PBEsol at r2SCAN's lattice predicts that B on Ga's site next to interstitial F in wurtzite GaN [P63mc] (charge -1, C3v symmetry) has a bond length B-F (at the defect) of 1.375 Å.